Computed values

1. chromium fluoride Cr$_3$F$_7$ (P$\bar{1}$): r²SCAN+U largest atomic moment 2.92 μB, magnetisation 0.00 T, lead of parallel spins over the best other order -78 meV per magnetic atom
2. Zr$_5$BSb$_3$ (P6$_3$/mcm): DFT (r2SCAN) volume 20.1 Å³ per atom
3. hollandite-type MnO$_2$: hybrid DFT (HSE06) computed band gap 3.06 eV [expt.: band gap 1.3 eV (α)]
4. MgZr$_2$Ni$_2$ intermetallic (P4/mbm): DFT (r2SCAN) net magnetic moment 0.00 μB per atom